orthorhombic AgMgTe$_{2}$ (Amm2, #38) by HSE06 (remark: doubtful: it relaxed to a cell whose proportions differ from the given one's by over 8%) => cell volume per atom 27 Å³ per atom